First-principles data

N_O in amorphous In-Zn oxide (In:Zn = 2:1), O site with Zn–O = 2.09 Å and In–O = 2.15, 2.17, 2.21 Å before defect formation | HSE06 (remark: a learned potential made the glass; not checked against measurements, and a related check on crystals missed; one site in one model) | (+/−) CTL above the VBM 1.61 eV
monoclinic HfO2 (P21/c), interstitial Hf, net spin 0 μB at charge +4 and 1 μB at charge +3 | r2SCAN (remark: this method missed its lab check) | (4+/3+) CTL above the VBM 2.49 eV | (4+/3+) CTL below the CBM 2.10 eV
4H-SiC (P63mc), vacancy of C next to a vacancy of C, on the quasi-cubic site of C and the quasi-cubic site of C, net spin 1 μB at charge -1 and 0 μB at charge -2 | r2SCAN (remark: this method missed its lab check) | (−/2−) CTL above the VBM 2.42 eV | (−/2−) CTL below the CBM 0.19 eV
zinc blende GaP (F$\bar{4}$3m), Li incorporated on the Ga sublattice, lowest formation energy configuration for each q | HSE06 (remark: not checked against measurements) | (−/2−) CTL above the VBM 0.43 eV | pressure coefficient of the energy separation from the VBM up to the (-1/-2) level -8 meV/GPa | pressure coefficient of the depth of the (-1/-2) charge transition level below the conduction band edge -12 meV/GPa
substitutional defect Al_Sn in an unsupported 1T-SnSe$_2$ sheet one monolayer thick | dielectric-dependent range-separated hybrid r2SCAN (remark: one charge is never the lowest in HSE06 (negative U); such values missed their lab check) | (+/0) CTL above the VBM 1.30 eV | (+/0) CTL below the CBM 1.07 eV | charge-state transition energy E(+1/0) on the absolute vacuum scale -5.75 eV | (0/−) CTL above the VBM 0.79 eV | (0/−) CTL below the CBM 1.58 eV | charge-state transition energy E(0/-1) on the absolute vacuum scale -6.26 eV
Al7 N8 Sc1 (Cm), Ru incorporated on the Al sublattice, ordered compound, not a random alloy, Wyckoff site 2a, 4 × N at d$_{avg}$ = 1.91 Å | r2SCAN with HSE06 band edges (remark: less sure for a partly filled d or f shell; an unsure finite-size correction; the carriers may be the host's own; a charge may not be stable; the host's gap may be too narrow) | (3+/2+) CTL above the VBM 0.36 eV | (3+/2+) CTL below the CBM 4.99 eV
Zn on Ge's site in free-standing monolayer GeSe (puckered) | rev-vdW-DF2 (remark: an unsure charge correction; its spin or shape changed in this method; such values missed their lab check) | (2+/0) CTL above the VBM -0.89 eV | (2+/0) CTL below the CBM 2.08 eV | charge-state transition energy E(+2/0) on the absolute vacuum scale -5.61 eV
2H-MoS2 (P63/mmc), Zr on Mo's site | HSE06 (remark: less sure for a partly filled d or f shell) | (0/−) CTL above the VBM 0.22 eV | (0/−) CTL below the CBM 1.23 eV | (−/2−) CTL above the VBM 0.73 eV | (−/2−) CTL below the CBM 0.72 eV
nitrogen incorporated in place of oxygen in the amorphous InGaZnO$_4$ network, O site with Zn–O = 1.97 Å and In–O = 2.06, 2.20, 2.21 Å before defect formation | HSE06 (remark: a learned potential made the glass; not checked against measurements, and a related check on crystals missed; one site in one model) | (+/−) CTL above the VBM 0.96 eV
polar orthorhombic ZrO$_2$, Co interstitial | DD-RSH-CAM (remark: a lower state may be missing; less sure for a partly filled d or f shell; this method missed its lab check) | (3+/2+) CTL above the VBM 1.66 eV | (3+/2+) CTL below the CBM 4.80 eV | (2+/+) CTL above the VBM 4.48 eV | (2+/+) CTL below the CBM 1.99 eV | (+/0) CTL above the VBM 5.35 eV | (+/0) CTL below the CBM 1.12 eV
α-quartz SiO2 (P3221), Pb on Si's site, net spin 0 μB at charge 0 and 1 μB at charge -1 | HISS (remark: this method missed its lab check) | (0/−) CTL above the VBM 5.60 eV | (0/−) CTL below the CBM 3.38 eV
wurtzite AlN, Ni interstitial | r2SCAN with HSE06 band edges (remark: a lower state may be missing; less sure for a partly filled d or f shell; a charge may not be stable; the host's gap may be too narrow) | (0/2−) CTL above the VBM 5.53 eV | (0/2−) CTL below the CBM 0.07 eV
zinc blende SiGe, Si vacancy, chemically ordered alloy, total spin moment of 1 μ_B in the +1 charge state and 0 μ_B in the 0 charge state | HSE06 (remark: the spin is unsure) | (+/0) CTL above the VBM 0.09 eV | (+/0) CTL below the CBM 1.00 eV
2H-WSe$_2$, Cu interstitial | DD-RSH-CAM (remark: a lower state may be missing; a less sure level; may be too deep; less sure for a partly filled d or f shell; this method missed its lab check) | (+/0) CTL above the VBM 1.30 eV | (+/0) CTL below the CBM 0.21 eV
zinc-blende BP (F-43m), interstitial Ru | r2SCAN with HSE06 band edges (remark: a lower state may be missing; less sure for a partly filled d or f shell; a charge may not be stable; an unsure finite-size correction) | (2+/+) CTL above the VBM 0.12 eV | (2+/+) CTL below the CBM 1.84 eV
substitutional defect O_S in an unsupported 1T-HfS$_2$ sheet one monolayer thick | rev-vdW-DF2 (remark: such values missed their lab check) | (2+/0) CTL above the VBM -0.87 eV | (2+/0) CTL below the CBM 2.09 eV | charge-state transition energy E(+2/0) on the absolute vacuum scale -7.39 eV
In3AlAs4 (P-43m), interstitial H, an ordered alloy | DD-RSH-CAM (remark: a lower state may be missing; spin-orbit coupling matters here, and is left out; this method missed its lab check) | (+/−) CTL above the VBM 0.92 eV | (+/−) CTL below the CBM 0.23 eV
Ir interstitial in hydrogenated amorphous silicon carbonitride (a-SiCN:H, 39 at.% H), average of the lowest-energy sites of the cells | r2SCAN+rVV10 on r2SCAN geometries (remark: not checked against measurements; the glass is a bond-switching model) | (+/0) CTL above the VBM 1.59 eV | (0/−) CTL above the VBM 2.03 eV
single Au atom adsorbed on a free-standing 2H-WS$_2$ monolayer at +4% biaxial strain | r2SCAN+rVV10 (remark: such values missed their lab check) | (+/0) CTL above the VBM 0.09 eV | (+/0) CTL below the CBM 0.93 eV | charge-state transition energy E(+1/0) on the absolute vacuum scale -5.60 eV
α-Al2O3 (R-3c), P on Al's site, net spin 0 μB at charge -2 and 1 μB at charge -3 | r2SCAN (remark: one charge is never the lowest (negative U); this method missed its lab check) | (2−/3−) CTL above the VBM 6.45 eV | (2−/3−) CTL below the CBM 0.71 eV
interstitial Ru atom in organosilicate glass (SiCOH) with 25% CH$_2$ bridges, average of the lowest-energy sites of the cells | r2SCAN+rVV10 on r2SCAN geometries (remark: not checked against measurements; the glass is a bond-switching model; an electronic state is unsure; inside a band) | (3+/2+) CTL above the VBM -1.30 eV
interstitial O in amorphous In-Ga-Zn oxide (In:Ga:Zn = 4:1:1), at a site where it rests at charge 0 as a peroxide ion, with O bonded to In at 2.15 Å, In at 2.37 Å, and O bonded to In at 2.15 Å, In at 2.28 Å, In at 2.38 Å | r2SCAN (remark: a learned potential made the glass; not checked against measurements, and a related check on crystals missed; one site in one model) | (0/2−) CTL above the VBM 0.75 eV
Cu on In's site in free-standing monolayer InSe | HSE06 (remark: a charge is only barely stable; such values missed their lab check) | (+/0) CTL above the VBM 0.02 eV | (+/0) CTL below the CBM 2.25 eV | charge-state transition energy E(+1/0) on the absolute vacuum scale -6.41 eV
excess Ru atom in non-crystalline GeSe$_2$, average of the lowest-energy sites of the cells | r2SCAN+rVV10 on r2SCAN geometries (remark: not checked against measurements; a learned potential made the glass; the guest binds to a flaw of the glass in some cells; an electronic state is unsure; inside a band) | (2+/+) CTL above the VBM -0.20 eV